Simulation summary

Calculations on adsorbed AlH$_{2}$ on W(110) with rev-vdW-DF2 (remark: some starts fell apart, so it may be short-lived) yield a shortest Al–W bond length between adsorbate and surface of 2.62 Å, a shortest H–W bond length between adsorbate and surface of 1.82 Å and a r$_{max}$(Al–H), adsorbate-internal bonds of 1.79 Å.